Simulation summary

1. Ba2Pt4InSn3 (P-4m2, No. 115): DFT (r2SCAN) Ba 5p electron count per atom (filled states) 6.0, Ba 5p-band center vs. E_F (occupied states) -13.43 eV, Pt 5d electron count per atom (filled states) 9.2, Pt 5d-band center vs. E_F (occupied states) -3.17 eV, In 5s electron count per atom (filled states) 1.3, In 5s-band center vs. E_F (occupied states) -5.54 eV
2. Rb2GdGaSi4O12 (C2/c, No. 15): DFT (r2SCAN) Rb 4p electron count per atom (filled states) 6.0, centre of gravity of the occupied Rb 4p states with respect to the top of the valence band -8.73 eV, Gd 5d electron count per atom (filled states) 1.1, centre of gravity of the occupied Gd 5d states with respect to the top of the valence band -2.50 eV, Gd 4f electron count per atom (filled states) 7.1, centre of gravity of the occupied Gd 4f states with respect to the top of the valence band -1.94 eV
3. Mn4AuAlC2 (P-6m2, No. 187): DFT (r2SCAN) Mn 3d electron count per atom (filled states) 5.6, Mn 3d-band center vs. E_F (occupied states) -3.08 eV, Au 5d electron count per atom (filled states) 9.7, Au 5d-band center vs. E_F (occupied states) -4.91 eV, Al 3p electron count per atom (filled states) 2.4, Al 3p-band center vs. E_F (occupied states) -3.89 eV
4. EuPdSi (P213): DFT (r2SCAN) Si 3p electron count per atom (filled states) 2.8, Si 3p-band center vs. E_F (occupied states) -2.72 eV
5. Mn2Ti3Sb(PO4)6 (R3): r2SCAN+U Mn 3d electron count per atom (filled states) 5.1, centre of gravity of the occupied Mn 3d states with respect to the top of the valence band -3.70 eV, Ti 3d electron count per atom (filled states) 1.9, centre of gravity of the occupied Ti 3d states with respect to the top of the valence band -5.29 eV, Sb 5s electron count per atom (filled states) 1.8, centre of gravity of the occupied Sb 5s states with respect to the top of the valence band -6.67 eV
6. C12H16I3KMnO15 (P1, No. 1): r2SCAN+U+rVV10 C 2p electron count per atom (filled states) 2.2, centre of gravity of the occupied C 2p states with respect to the top of the valence band -6.75 eV, O 2p electron count per atom (filled states) 4.6, centre of gravity of the occupied O 2p states with respect to the top of the valence band -4.90 eV, I 5p electron count per atom (filled states) 5.2, centre of gravity of the occupied I 5p states with respect to the top of the valence band -1.51 eV
7. RbMnP (P4/nmm, No. 129): r2SCAN+rVV10 Rb 4p electron count per atom (filled states) 6.0, centre of gravity of the occupied Rb 4p states with respect to the top of the valence band -12.51 eV, Mn 3d electron count per atom (filled states) 5.5, centre of gravity of the occupied Mn 3d states with respect to the top of the valence band -2.86 eV, P 3p electron count per atom (filled states) 4.6, centre of gravity of the occupied P 3p states with respect to the top of the valence band -2.46 eV
8. BaFe2F8 (C2): r2SCAN+U Ba 5p electron count per atom (filled states) 6.0, centre of gravity of the occupied Ba 5p states with respect to the top of the valence band -8.77 eV, Fe 3d electron count per atom (filled states) 5.5, centre of gravity of the occupied Fe 3d states with respect to the top of the valence band -4.96 eV, F 2p electron count per atom (filled states) 5.7, centre of gravity of the occupied F 2p states with respect to the top of the valence band -2.02 eV
9. PrPd2Si (Pnma, No. 62): DFT (r2SCAN) Pr 5d electron count per atom (filled states) 2.1, Pr 5d-band center vs. E_F (occupied states) -2.85 eV, Pd 4d electron count per atom (filled states) 9.3, Pd 4d-band center vs. E_F (occupied states) -3.59 eV, Si 3p electron count per atom (filled states) 2.9, Si 3p-band center vs. E_F (occupied states) -3.33 eV
10. La3Au2Ga3 (Cmcm, No. 63): DFT (r2SCAN) La 5d electron count per atom (filled states) 2.1, La 5d-band center vs. E_F (occupied states) -2.15 eV, La 4f electron count per atom (filled states) 0.2, La 4f-band center vs. E_F (occupied states) -1.52 eV, Au 5d electron count per atom (filled states) 9.5, Au 5d-band center vs. E_F (occupied states) -4.91 eV
11. KBeMnSe3 (Cmcm, No. 63): DFT (r2SCAN) K 3p electron count per atom (filled states) 6.0, K 3p-band center vs. E_F (occupied states) -14.37 eV, Mn 3d electron count per atom (filled states) 5.3, Mn 3d-band center vs. E_F (occupied states) -3.48 eV, Se 4p electron count per atom (filled states) 4.7, Se 4p-band center vs. E_F (occupied states) -2.90 eV
12. Pd2MnSn (Fm-3m): DFT (r2SCAN) Pd 4d electron count per atom (filled states) 9.4, Pd 4d-band center vs. E_F (occupied states) -3.50 eV, Mn 3d electron count per atom (filled states) 5.4, Mn 3d-band center vs. E_F (occupied states) -3.46 eV, Sn 5s electron count per atom (filled states) 1.4, Sn 5s-band center vs. E_F (occupied states) -8.40 eV
13. KI (Pm-3m): r2SCAN+rVV10 K 3p electron count per atom (filled states) 6.0, centre of gravity of the occupied K 3p states with respect to the top of the valence band -13.17 eV, I 5p electron count per atom (filled states) 5.7, centre of gravity of the occupied I 5p states with respect to the top of the valence band -1.18 eV
14. C8H14Cu2N6O5 (C2/c, No. 15): r2SCAN+rVV10 Cu 3d electron count per atom (filled states) 9.3, centre of gravity of the occupied Cu 3d states with respect to the top of the valence band -2.24 eV, C 2p electron count per atom (filled states) 2.3, centre of gravity of the occupied C 2p states with respect to the top of the valence band -5.77 eV, O 2p electron count per atom (filled states) 4.7, centre of gravity of the occupied O 2p states with respect to the top of the valence band -4.53 eV
15. HfTa(PO4)3 (R3c, No. 161): DFT (r2SCAN) O 2p electron count per atom (filled states) 5.0, centre of gravity of the occupied O 2p states with respect to the top of the valence band -2.83 eV
16. CaScAlSiO6 (P21/c, No. 14): DFT (r2SCAN) Sc 3d electron count per atom (filled states) 1.2, centre of gravity of the occupied Sc 3d states with respect to the top of the valence band -2.34 eV, Al 3p electron count per atom (filled states) 0.7, centre of gravity of the occupied Al 3p states with respect to the top of the valence band -3.12 eV, Si 3p electron count per atom (filled states) 0.9, centre of gravity of the occupied Si 3p states with respect to the top of the valence band -4.04 eV